Simulation summary

Cs2AgCl7 (space group I4/mmm, no. 139), +2.4% uniaxial strain along [001], other dimensions held by HSE06 => calculated direct band gap 1.867 eV
ordered AlP0.5As0.5 (space group R-3m, no. 166), +2.4% biaxial strain in the (0001) plane by GFN1-xTB (tight binding) => mean atomic volume 17 Å^3/atom